wurtzite AlN co-doped with Sr (25% of cation sites) and Zr (25% of cation sites), stress-free, one quasi-random Al24Sr12Zr12N48 cell | LDA | piezoelectrically stiffened longitudinal sound velocity along the c axis 6.21 km s⁻¹
zinc-blende SiGe (F-43m), Cu on Si's site, an ordered alloy, in its lowest form at each charge | DD-r2SCAN (remark: the spin is unsure; not checked against measurements) | defect relaxation volume for q = 0 -1.0 Å³ | minimum dE_f/dε over defect orientations for biaxial tensile strain in the (001) plane, charge state 0 7 meV/% | upper bound over defect orientations of the formation energy change per unit tensile biaxial strain in the (001) plane, defect charge 0 7 meV/% | lowest slope of formation energy vs. tensile strain among defect orientations, uniaxial stress along [110], charge 0 3 meV/% | dE_f/dε for uniaxial stress ∥ [110] (ε > 0 in tension, q = 0, max. over orientations) 3 meV/%
HfO2:Be (Pca2₁, 3.12% cation-site substitution, 1.56% of O sites vacant for charge balance), stress-free, one quasi-random Hf31BeO63 cell, uniform polarization reversal with oxygen crossing the cation planes, through Pbcm | r2SCAN+rVV10 | volume per cation site at the transition state 32.17 Å³ | theoretical energy gap (at the transition state) 3.72 eV
gaseous NHMe, name: methylaminyl radical | ωB97X-D3(BJ) | shortest C–H bond length 1.091 angstrom | longest bonded C–H distance 1.101 angstrom | r(C-N) 1.439 angstrom | bond distance d(N–H) 1.025 angstrom